Simulation summary

r²SCAN predicts that NdRhGe3 (I4mm, No. 107) has an atomic volume of 19 Å³ per atom. r²SCAN gives HfNi4Pd (F-43m, No. 216) a net magnetization of 0.2 Bohr magnetons per atom. r²SCAN predicts that a (021)-oriented Hf3PtN surface (Pnma, No. 62) has a vacuum work function of 4.0 eV. TASK predicts that Th3WN6 (Cmc21, No. 36) has a theoretical electronic band gap of 3.1 eV. linear response in PBEsol predicts that BaCaCd4 (P6/mmm, No. 191) has an electron-phonon interaction constant λ of 0.59. r2SCAN+rVV10 predicts that a (131)-oriented Pd5Au surface (Cmmm, No. 65) has a vacuum work function of 5.3 eV. r2SCANh gives 2H-CuScO2 (P63/mmc) a net magnetization of 0.0 Bohr magnetons per atom. r²SCAN gives Zn2GeSiN4 (P21, No. 4) a phonon thermal conductivity κph in the direction where it is highest, from the Boltzmann equation with r2SCAN at 300 K of 53.29 W/mK. r²SCAN predicts that CdZnSeS (R3m, No. 160) has a volumetric mass density of 5.00 g/cc, an energy above the convex hull of competing phases of 86 meV/atom and a cohesive energy of 2.79 eV per atom. r²SCAN predicts that a (01-1)-oriented Cu23Ag17 surface (P1, No. 1) has a surface energy per unit area of 1.2 J/m2. r2SCAN+rVV10 predicts that Te3SeO8 (P-1) has a theoretical direct band gap of 3.25 eV. the Bethe-Salpeter equation for an X-ray absorption spectrum (on r2SCAN's bands) predicts that calcium hexafluoroplatinate(IV) (R-3, No. 148) has a BSE absorption cross-section at the first F K-edge peak of 1.96 Mb. anisotropic Eliashberg theory in r2SCAN predicts that La2Zn17 (R-3m) has an anisotropic Eliashberg Tc (r2SCAN, with any spin-orbit correction) of 0.0 K. DD-r2SCANH with spin-orbit coupling predicts that LiBe2GaSe4 (I-42m, No. 121) has an Eg^dir − Eg (DD-r2SCANH) of 0.25 eV. r²SCAN predicts that Zr6C2N (P42/mnm) has an E_form of -0.9 eV per atom. r²SCAN gives Y3Cu2Ga3 (Cmcm, No. 63) a room-temperature resistivity of 54 μΩ-cm. TASK predicts that BaSrMgSb2 (Cmc21, No. 36) has a theoretical energy difference ΔEg between the smallest direct and fundamental band gaps in TASK of 0.17 eV. r²SCAN gives a (001)-oriented Ta2Ru surface (I4/mmm, No. 139) a surface energy per unit area of 2.6 J/m2. r2SCAN with the gap of HSE06, with independent particles predicts that hexagonal barium titanium oxide (P63/mmc, No. 194) has a thin-film extinction coefficient (k) at λ = 633 nm of 0.00 and an index of refraction of the film at 633 nm of 2.29. r²SCAN gives rosiaite-type strontium metaantimonate a lattice thermal conductivity along the a axis at 300 K from the Boltzmann transport equation with r2SCAN of 13.03 W/mK, a b-axis κl at T = 300 K obtained by solving the BTE with the r²SCAN functional of 13.03 W/mK, a κph ∥ c (300 K, BTE, r2SCAN) of 4.90 W/mK, a phonon mean-free-path at a normalised accumulated thermal conductivity of 0.5 at 300 K (Peierls–Boltzmann equation, r²SCAN) of 37.3 nm, an average LTC at 300 K excluding isotope scattering, from r2SCAN Boltzmann transport calculations of 10.38 W/mK and a r2SCAN BTE 4ph share of heat-carrying phonon scattering at T = 300 K of 4.6 %. r2SCAN with the coupling to phonons gives GaAl3 (Pm-3m, No. 221) a linear specific heat coefficient γel (r2SCAN, incl. any SOC correction) of 5.37 mJ/(mol K²). r²SCAN gives a (110)-oriented Cu6ZnFe2Sn3S12 surface (I-4, No. 82) a vacuum work function of 5.4 eV. r²SCAN predicts that SrLaMgTaO6 (Pc, No. 7) has an ε∞ (r2SCAN) of 4.18. r2SCANh predicts that BaCa3La2Sb2O12 (P1, No. 1) has an electronic dielectric constant of 3.72, a min ω_opt(Γ) of 81 cm⁻¹ and a highest optical phonon frequency for q → 0 including the nonanalytic term of 711 cm⁻¹.